First-principles data

When ScPb2NbO6 (space group #123) is calculated with PBE, the volume per atom is 13.8 A^3/atom.

We ran PBEsol on ordered PdSe0.75S1.25 (space group #146) (+0.8% biaxial strain in the (0001) plane) and found that its volume per atom is 17.9 A^3/atom.

We ran LDA on YGa2AlN4 (space group #6) (-1.6% biaxial strain in the (001) plane) and found that its volume per atom is 12.1 A^3/atom.

We ran r2SCAN on TaTi3Si2Ge2 (space group Pmmm) and found that its volume per atom is 15.6 A^3/atom.